DFT results

crystal, case, functional, remark, result
"initially bare TiN(100), then modified (N replaced by 2 O: 8.4 per nm²)", "recoil ejection of O from the surface, kick along the outward normal to the O atom, which has 2 O-Ti bonds to the surface and is outermost, 0.71 nm² cell at 0 K", r2SCAN molecular dynamics, not checked against measurements, outward E_kin of O after escape (estimate for 11.01 eV recoil) 0.38 eV; outward E_kin of O after escape (estimate for 13.27 eV recoil) 2.98 eV
"fluorinated monoclinic HfO2(001), with 7.6 bridging F per nm²", "recoil ejection of O from the surface, kick along the outward normal to the O atom, which has 3 O-Hf bonds to the surface and lies 1.71 Å below the highest atom, 1.06 nm² cell at 0 K", r2SCAN molecular dynamics, not checked against measurements, outward E_kin of O after escape (estimate for 12.16 eV recoil) 0.40 eV; outward E_kin of O after escape (estimate for 14.27 eV recoil) 2.92 eV
bare α-Al2O3(1-102), "recoil ejection of O from the surface, PKA: outermost O with 3 O–Al bonds to the surface, direction: outward normal, cell: 1.22 nm², temperature: 0 K", r2SCAN molecular dynamics, not checked against measurements, outward E_kin of O after escape (estimate for 11.69 eV recoil) 0.26 eV; outward E_kin of O after escape (estimate for 13.66 eV recoil) 2.76 eV
α-cristobalite SiO2(101) with 4.9 Si-H per nm², "recoil ejection of O from the surface, oxygen at a depth of 1.34 Å from the slab's highest atom, attached through 2 O–Si bonds, recoiling perpendicularly outward, 0 K, 1.63 nm² cell", r2SCAN molecular dynamics, not checked against measurements, outward E_kin of O after escape (estimate for 12.53 eV recoil) 0.18 eV; outward E_kin of O after escape (estimate for 13.62 eV recoil) 1.85 eV